First-principles data

| Formula | Symmetry | Functional | n(0) | ion-clamped dielectric constant | Refractive index n (λ = 589 nm) | Δn(λ → ∞) | Birefringence at 589 nm | Abbe no. |
|---|---|---|---|---|---|---|---|---|
| Pb₂GeF₈ | C2/m | r²SCAN shifted to the HSE06 gap | 1.64 | 2.69 | 1.66 | 0.024 | 0.026 | 44 |